DFT results

[r2SCAN+U] Mn3O4F2 in P-1: formation energy = -2.2 eV per atom
[r2SCAN+rVV10] potassium cerium protactinium sulfide K3Ce3PaS8 in R-3m: formation energy = -2.1 eV per atom
[r2SCAN] La6Rh2Sn in C2/m: formation energy = -0.6 eV per atom
[r2SCAN] skutterudite PrOs4P12: formation energy = -0.7 eV per atom
[r2SCAN] Zr-Co-Ag compound Zr4CoAg in P4/mmm: formation energy = -0.2 eV per atom
[r2SCAN] Ti-Ni-Rh compound Ti4Ni3Rh2 in C2/m: formation energy = -0.5 eV per atom
[r2SCAN+rVV10] Cs4HgCl6 in P4/mnc: formation energy = -1.9 eV per atom
[r2SCAN] LaNiPtZn in R3m: formation energy = -0.7 eV per atom
[r2SCAN] Ca-Ru-In compound CaRuIn5 in P4/mmm: formation energy = -0.3 eV per atom
[r2SCAN] Ba-Al compound BaAl2 in C2/m: formation energy = -0.3 eV per atom
[r2SCAN] LaBi2O4At in P4/mmm: formation energy = -2.0 eV per atom
[r2SCAN] Ti-Zn-In compound Ti2Zn3In3 in Pmmm: formation energy = -0.2 eV per atom